Computed values

| Compound | Space group | Method | Result |
|---|---|---|---|
| Li2S16Si4V7 | P1 | DFT-HSE06 | calculated Eg (direct) 2.61 eV |
| As2CdO6 | P-31m | r²SCAN+rVV10 | ρ 6.03 g/cm³; E_hull (compound itself excluded from the hull) -80 meV per atom; atomization energy per atom 4.20 eV atom⁻¹ |